Simulation summary

r2SCAN+rVV10 with HSE06 band edges run on BaCu2S2(101) grown on Ge(111) finished: valence band discontinuity ΔEv (positive if higher in the film) = -1.02 eV, conduction band discontinuity ΔEc (positive if higher in the film) = 0.339 eV
DFT (r2SCAN) run on YLaO3 in No. 73 finished: bulk modulus K = 133 GPa
r2SCAN+rVV10 with HSE06 band edges run on Pb(100)/SnO2(100) Schottky contact (remark: this method failed a lab check: a barrier's change between two metals on one substrate) finished: Schottky barrier Φn = -0.366 eV, Schottky barrier Φp = 3.22 eV
r2SCAN+rVV10 run on MgGeAs2(001)/Ba2ZrO4(001) interface finished: work of separation = 1.06 J/m2, shortest interatomic distance across the interface = 1.92 Å, interfacial dipole shift = 3.55 eV
r2SCAN+rVV10 run on RuSi(110)/ZnSe(110) interface finished: work of separation = 1.27 J/m2, shortest interatomic distance across the interface = 2.27 Å, interfacial dipole shift = 0.130 eV
r2SCAN+rVV10 with HSE06 band edges run on CuInSe2(101) grown on MoSe2(0001) finished: valence band discontinuity ΔEv (positive if higher in the film) = 0.0506 eV, conduction band discontinuity ΔEc (positive if higher in the film) = -0.609 eV
r2SCAN+rVV10 run on Na(110)/Sr-terminated SrHfO3(101) (remark: this method failed a lab check: a work of adhesion's change between two substrates) finished: work of separation = 0.610 J/m2, work of adhesion (lesser of the work of separation and twice the metal surface energy) = 0.526 J/m2, Young contact angle θY = 0 degrees
r2SCAN+rVV10 run on LaNbO4(010)/GaP(110) interface finished: work of separation = 0.560 J/m2, shortest interatomic distance across the interface = 2.04 Å, interfacial dipole shift = -1.21 eV
r2SCAN+rVV10 with HSE06 band edges run on Pnnm CaBr2(110) on Cmcm Gd3NbO7(111) (remark: 4f levels left out) finished: valence band discontinuity ΔEv (positive if higher in the film) = 0.881 eV, conduction band discontinuity ΔEc (positive if higher in the film) = 2.51 eV
r2SCAN+rVV10 with HSE06 band edges run on CaCN2(01-12) grown on PrN(100) (remark: 4f levels left out) finished: valence band discontinuity ΔEv (positive if higher in the film) = -2.05 eV, conduction band discontinuity ΔEc (positive if higher in the film) = 2.38 eV
r2SCAN+rVV10 run on KSmS2(0001)/InP(111)A interface, lattice match 3 finished: work of separation = 0.483 J/m2, shortest interatomic distance across the interface = 2.16 Å, interfacial dipole shift = -4.72 eV
r2SCAN+rVV10 run on C2/m AlWO4(20-1) on Imma MgB7(011) finished: work of separation = 2.00 J/m2, shortest interatomic distance across the interface = 1.42 Å, interfacial dipole shift = 0.466 eV
DFT (r2SCAN) run on AlFe3Mn4 in No. 71 finished: largest atomic magnetic moment = 3.41 Bohr magnetons, saturation magnetization = 0.00 T, unsigned degree of spin polarisation at EF = 0.00 %
r2SCAN+rVV10 run on MgCu2(100)/Ti5Si4(001) interface finished: work of separation = 3.48 J/m2, shortest interatomic distance across the interface = 2.29 Å, work function of the film minus that of the substrate = 0.744 eV
HSE06 + spin-orbit coupling run on In0.125Al0.5625Ga0.3125N/GaN on GaN(0001) finished: conduction band discontinuity ΔEc (positive if higher in the second layer) = -0.241 eV, calculated bandgap of the first layer = 3.78 eV, calculated bandgap of the second layer = 3.22 eV
r2SCAN+rVV10 run on Ir(111)/Ta2O5(110) (remark: this method failed a lab check: a work of adhesion's change between two substrates) finished: work of separation = 1.39 J/m2, work of adhesion (lesser of the work of separation and twice the metal surface energy) = 1.39 J/m2, Young contact angle θY = 121 degrees